First-principles data

## the reaction Cu(dmap)2* → Cu(CH3N(CH3)CH2C(CH3)O)(dmap)* + H* on Al-terminated θ-CuAl2(001) precovered with 5.5 CH3 per nm², 1.83 nm² cell, dmap: 1-dimethylamino-2-propoxide
r2SCAN+rVV10//rev-vdW-DF2 results
remark: the same calculation in rev-vdW-DF2 missed its lab check on clean surfaces' barriers; the surface itself rearranges; the layer rearranges into a higher form than its reference, and a lower one may exist
activation barrier from the adsorbed reactant: 1.87 eV
energy of the transition state relative to the gas-phase reactant: -1.93 eV

## SiBr3N(CH3)2(ads) → N(CH3)2(ads) + SiBr3(ads) on Si-terminated t-MoSi2(112)
RPBE//rev-vdW-DF2 results
remark: only an estimate, as no saddle converged; the reactant is unbound in this method, so this means little
activation barrier from the adsorbed reactant: 0.81 eV

## SiCl2F2* -> SiCl2F* + F* on δ-Ni2Si(100) with Ni termination, in the b < a < c setting
rev-vdW-DF2 results
remark: this method missed its lab check; the path may rise further; only an estimate, as no saddle converged; further bonds break past the saddle
activation barrier from the adsorbed reactant: 0.10 eV
energy of the transition state relative to the gas-phase reactant: -0.65 eV

## reaction RhCp(CO)* → Rh(CO)* + (Cp)* on Rh(111)
r2SCAN+rVV10//rev-vdW-DF2 results
remark: the same calculation in rev-vdW-DF2 missed its lab check; DFT didn't follow the whole path; the slab's lower magnetic state isn't used
activation barrier from the adsorbed reactant: 0.82 eV

## F atom transfer from adsorbed SiClF to the Si-terminated Mo3Si(110) surface, leaving SiCl*
rev-vdW-DF2 results
remark: this method missed its lab check
activation barrier from the adsorbed reactant: 0.69 eV

## splitting of CH3CH(CH)NC(CH3)NCH(CH3)CH3* into CH3CH(CH3)NC(CH3)N* + CH3CHCH* on the mixed aluminum/cobalt-terminated CoAl(110) surface
optB88-vdW//rev-vdW-DF2 results
remark: the same calculation in rev-vdW-DF2 missed its lab check; the program warned about an electronic state
activation barrier from the adsorbed reactant: 0.83 eV

## ring opening of adsorbed cyclo[CH2CHCHCHCHCH] to adsorbed CH2CHCHCHCHCH on Cu(111)
optB88-vdW//rev-vdW-DF2 results
remark: the same calculation in rev-vdW-DF2 missed its lab check
activation barrier from the adsorbed reactant: 1.84 eV

## CCCC* → CCC* + C* on Ni/Si-terminated NiSi(111)
rev-vdW-DF2 results
remark: this method missed its lab check; the saddle has no imaginary mode on a rigid slab; the surface itself rearranges; the barrier may be too low, as DFT didn't follow the whole path; the barrier may be far too high, as the path may not begin at the reactant's lowest pose
activation barrier from the adsorbed reactant: 1.63 eV

## CH2CH_ad → CH2C_ad + H_ad on TiSi2(021) (C49 phase, Si termination, axes b > c > a)
r2SCAN+rVV10//rev-vdW-DF2 results
remark: the same calculation in rev-vdW-DF2 missed its lab check
activation barrier from the adsorbed reactant: 0.74 eV

## reaction Al(iPr-amd)Cl* → AlCl* + iPr-amd* on Al/Ni-terminated NiAl(110), iPr-amd: N,N'-diisopropylacetamidinate
RPBE//rev-vdW-DF2 results
remark: the saddle has no imaginary mode on a rigid slab; DFT didn't follow the whole path
activation barrier from the adsorbed reactant: 1.71 eV

## the reaction CH3CH2OH* → CH3CHOH* + H* on Mo(110) precovered with 10.7 F per nm², 1.12 nm² cell
rev-vdW-DF2 results
remark: this method missed its lab check on clean surfaces' barriers; the layer has a lower arrangement that the search missed; the barrier may be too high, as the path starts above the reactants' lowest state; the layer rearranges into a higher form than its reference, and a lower one may exist
activation barrier from the adsorbed reactant: 1.25 eV
energy of the transition state less that on the clean surface, both relative to the gas: 0.25 eV

## decomposition of surface-bound OBO to surface-bound BO and oxygen adatom on Ru(10-15)
rev-vdW-DF2 results
remark: this method missed its lab check
activation barrier from the adsorbed reactant: 1.10 eV

## the reaction SiH3CH3* → CH3* + SiH3* on Si-terminated MnP-type RhSi(011) (axes b < a < c)
r2SCAN+rVV10//rev-vdW-DF2 results
remark: the same calculation in rev-vdW-DF2 missed its lab check
activation barrier from the adsorbed reactant: 2.01 eV
energy of the transition state relative to the gas-phase reactant: 1.42 eV

## CCN_ad → CN_ad + Cad step on the Si-terminated PtSi(011) slab (bulk cell with b < a < c)
RPBE//rev-vdW-DF2 results
remark: the surface itself rearranges
activation barrier from the adsorbed reactant: 2.39 eV

## H atom transfer from adsorbed SiHF to the Si-terminated NiSi2(111) surface, leaving SiF*
RPBE//rev-vdW-DF2 results
activation barrier from the adsorbed reactant: 0.44 eV

## elementary step CH3C(CH2)CH3* → CH3C(CH)CH3* + H* on β-Mo2N(001) (Mo/N termination)
rev-vdW-DF2 results
remark: this method missed its lab check
activation barrier from the adsorbed reactant: 0.54 eV
energy of the transition state relative to the gas-phase reactant: -0.89 eV

## surface dissociation step SiClCH3* + * → SiCH3* + Cl* on Co/Si-terminated CoSi(100)
optB88-vdW//rev-vdW-DF2 results
remark: the same calculation in rev-vdW-DF2 missed its lab check
activation barrier from the adsorbed reactant: 0.15 eV

## the reaction SiH3OC(CH3)(CHC(CH3)(O))* → acac* + SiH3* on Sc/Si-terminated ScSi(010) (axes c < a < b), acac: acetylacetonate
RPBE//rev-vdW-DF2 results
remark: the program warned about an electronic state; a lower, chelated state may have been missed; it probably has a faster way to split
activation barrier from the adsorbed reactant: 0.12 eV

## splitting of chemisorbed SiI3N(CH3)2 into adsorbed SiI2N(CH3)2 and an iodine adatom on Si-terminated WSi2(112) with the tetragonal structure
optB88-vdW//rev-vdW-DF2 results
remark: the same calculation in rev-vdW-DF2 missed its lab check
activation barrier from the adsorbed reactant: 0.15 eV
energy of the transition state relative to the gas-phase reactant: -1.15 eV

## the reaction Hf(NH2)Cl3* → HfCl3* + NH2* on Hf/N-terminated HfN(100)
RPBE//rev-vdW-DF2 results
remark: the program warned about an electronic state
activation barrier from the adsorbed reactant: 1.56 eV

## the reaction CH3CNHCH3* → CH3CNHCH2* + H* on Ir(111)
optB88-vdW//rev-vdW-DF2 results
remark: the same calculation in rev-vdW-DF2 missed its lab check
activation barrier from the adsorbed reactant: 0.98 eV

## the reaction Mo((CH3)3CN)* → Mo* + (CH3)3CN* on Si-terminated Mo5Si3(110)
r2SCAN+rVV10//rev-vdW-DF2 results
remark: the same calculation in rev-vdW-DF2 missed its lab check; the saddle has no imaginary mode on a rigid slab
activation barrier from the adsorbed reactant: 1.63 eV

## Br atom transfer from adsorbed AlBr3 to the Al-terminated Al3Ta(110) surface, leaving AlBr2*
rev-vdW-DF2 results
remark: this method missed its lab check
activation barrier from the adsorbed reactant: 0.40 eV
energy of the transition state relative to the gas-phase reactant: -2.04 eV

## the reaction Ta((CH3)3CN)(NH3)* → Ta(NH3)* + (CH3)3CN* on N-terminated ε-TaN(10-11)
RPBE//rev-vdW-DF2 results
remark: the saddle has no imaginary mode on a rigid slab
activation barrier from the adsorbed reactant: 1.11 eV